Simulation summary

With DFT-r2SCAN, we obtain for TaMo3 (space group Imma, No. 74) a G of 119 GPa and a Young modulus of 310 GPa.

Calculations on LiScNiGa (space group F-43m) with DFT-r2SCAN yield a G of 52 GPa and a Young modulus of 132 GPa.

With DFT-r2SCAN, we obtain for LaAgOS (space group P4/nmm, No. 129) a G of 38 GPa and a Young modulus of 98 GPa.

With DFT-r2SCAN, we obtain for Sc4As3Te (space group Cmmm, No. 65) a G of 58 GPa and a Young modulus of 142 GPa.

Calculations on Hg2SiSe4 (space group Pc) with r²SCAN+rVV10 yield a G of 18 GPa and a Young modulus of 46 GPa.

With DFT-PBEsol, we obtain for Cu21OTe16 (space group Pm, No. 6) a G of 22 GPa and a Young modulus of 59 GPa.

With DFT-r2SCAN, we obtain for ordered Zr0.75Ti0.25N (space group R-3m, No. 166) a G of 164 GPa and a Young modulus of 408 GPa.

Calculations on Ni3MnO7 (space group P-1, No. 2) with DFT-r2SCAN yield a G of 99 GPa and a Young modulus of 256 GPa.

With r²SCAN+rVV10, we obtain for ZrCoRuIn (space group F-43m) a G of 89 GPa and a Young modulus of 224 GPa.

Calculations on GaTe (space group P-3m1) with r²SCAN+rVV10 yield a G of 16 GPa and a Young modulus of 40 GPa.

With DFT-r2SCAN, we obtain for Cu2TiSe3 (space group Pmmn) a G of 13 GPa and a Young modulus of 31 GPa.

With r²SCAN+U, we obtain for Zn3Mn5O8 (space group P-4, No. 81) a G of 30 GPa and a Young modulus of 84 GPa.

With r²SCAN+rVV10, we obtain for BeSiB2S6 (space group C2, No. 5) a G of 60 GPa and a Young modulus of 144 GPa.

With DFT-r2SCAN, we obtain for chalcopyrite-type NaPN2 a G of 93 GPa and a Young modulus of 228 GPa.

Calculations on Sc4Hf2TaWOs8 (space group P4/mmm, No. 123) with DFT-r2SCAN yield a G of 127 GPa and a Young modulus of 322 GPa.

With r²SCAN+rVV10, we obtain for ordered Cs0.875Li0.125Pb (space group C2/c, No. 15) a G of 6 GPa and a Young modulus of 15 GPa.

Calculations on AuSbS2 (space group P21/c, No. 14) with DFT-r2SCAN yield a G of 10 GPa and a Young modulus of 26 GPa.

With DFT-r2SCAN, we obtain for HfAl4C4 (space group P-3m1) a G of 134 GPa and a Young modulus of 324 GPa.

Calculations on Na3B4C4 (space group P-6m2, No. 187) with DFT-r2SCAN yield a G of 77 GPa and a Young modulus of 193 GPa.

Calculations on Pt5AlTe2 (space group I4/mmm, No. 139) with r²SCAN+D4 yield a G of 47 GPa and a Young modulus of 113 GPa.

With r²SCAN+U, we obtain for FeF4 (space group R-3c, No. 167) a G of 19 GPa and a Young modulus of 46 GPa.

With DFT-r2SCAN, we obtain for Cu2AuVSe4 (space group P31, No. 144) a G of 20 GPa and a Young modulus of 51 GPa.

With DFT-r2SCAN, we obtain for Fe4GaGeTe3 (space group P-3m1, No. 164) a G of 13 GPa and a Young modulus of 35 GPa.

Calculations on KNaCaCuO2 (space group I-4m2, No. 119) with DFT-r2SCAN yield a G of 24 GPa and a Young modulus of 63 GPa.

With DFT-r2SCAN, we obtain for Y2MgHfO6 (space group P21/c) a G of 83 GPa and a Young modulus of 213 GPa.

Calculations on Hf2Si3 (space group Pmmn, No. 59) with r²SCAN+rVV10 yield a G of 103 GPa and a Young modulus of 250 GPa.

With DFT-r2SCAN, we obtain for pyrite-type SiP2 a G of 89 GPa and a Young modulus of 214 GPa.

Calculations on Pb (space group P63/mmc, No. 194) with DFT-r2SCAN yield a G of 8 GPa and a Young modulus of 23 GPa. When Pb (Fm-3m) is measured, the shear modulus is 5.4 GPa (polycrystal, rolled) and the Young's modulus is 16 GPa (thin rod).

With DFT-r2SCAN, we obtain for Sr3V2WO9 (space group P4/mmm) a G of 104 GPa and a Young modulus of 262 GPa.

With r²SCAN+D4, we obtain for Sb5Te4 (space group P-3m1) a G of 13 GPa and a Young modulus of 35 GPa.

Calculations on Ba8Be24O31 (space group C2) with DFT-r2SCAN yield a G of 78 GPa and a Young modulus of 197 GPa.

With DFT-r2SCAN, we obtain for NbMoCN (space group Pmm2, No. 25) a G of 238 GPa and a Young modulus of 581 GPa.